First-principles data

Sc2InAlN4 in P4mm by PET-OMat-S (machine-learned potential) => average volume per atom 11.3 Å³ per atom
FGaSe in R3m, no. 160, at 6 GPa by HSE12+SOC => calculated bandgap 4.04 eV